W2Ir6SiGe3 (I4mm); MACE-MPA-0 (machine-learned potential) (remark: without LO-TO splitting); maximum zone-center phonon frequency (no LO-TO splitting): 282 cm^-1
ScNi2 (Fd-3m), at a pressure of 2.5 GPa; r²SCAN (remark: without LO-TO splitting); maximum zone-center phonon frequency (no LO-TO splitting): 340 cm^-1